According to LDA, a free-standing 2D crystal of ZrTe2 (space group P-3m1, no. 164) (1L) has a cleaving energy of 0.3 J/m2.
According to PBE0, the (11-20) face of Sc2CSe (space group R3m, no. 160) (film 5.7 angstroms in thickness) has a calculated electronic band gap of 2.1 eV.